DFT results

(11-22) twin-boundary diffusion of interstitial Cu in WC-type TaN by DFT-r2SCAN (remark: not checked against measurements) -> energy change on moving the defect from bulk TaN to the boundary (negative if energetically favourable) -7.62 eV